Computed values

We ran r2SCAN+U on a random alloy of CaV0.5Sn0.5O3 (space group Pnma) and found that its ΔE_f is -2.74 eV/atom. We ran r2SCAN+rVV10 with HSE06 band edges on interstitial sulfur in Rb2Hg3S4 (space group Ibam) and found that its trap level E_t − E_v (2+/0) is 0.80 eV, its trap depth E_c − E_t (2+/0) is 1.93 eV, its trap level E_t − E_v (0/2−) is 2.50 eV and its trap depth E_c − E_t (0/2−) is 0.23 eV. We ran r²SCAN on a La5Ru3Al2(211) slab (space group I213) (La-terminated, with 2 La beneath) and found that its work function Φ is 2.64 eV. We ran r²SCAN on a PrSiP3(010) slab (space group Pna21) (P-terminated, with Si2P beneath, from the bulk band edges) (remark: 4f levels left out) and found that its electron affinity (EA) is 5.07 eV. We ran r2SCAN with HSE06 band edges on the phosphorus vacancy in beryllium diphosphide (space group C2/c) (Wyckoff position 4e at (0, 0.07, 0.25)) (remark: further charges may be stable) and found that its trap level E_t − E_v (1+/0) is 0.59 eV, its trap depth E_c − E_t (1+/0) is 0.96 eV, its trap level E_t − E_v (0/1−) is 1.41 eV and its trap depth E_c − E_t (0/1−) is 0.14 eV. We ran HSE06 on an Y2P4O13(010) slab (space group C2221) (terminated by 2 O, with P2O2 beneath, from the bulk band edges) and found that its electron affinity (EA) is 2.10 eV. We ran r2SCAN with HSE06 band edges on fluorine substituting for oxygen in beta-tin(II) tetraborate (Wyckoff site 2a, (x, y, z) = (0, 0.77, 0.34), atomic chemical potentials minimizing the defect formation energy) and found that its E_form (E_F at midgap) is 1.57 eV. When an α-germanium(II) telluride(11-20) slab (terminated by half a layer of GeTe, with GeTe beneath, from the bulk band edges) is calculated with r2SCAN+rVV10, the ionization energy is 4.58 eV.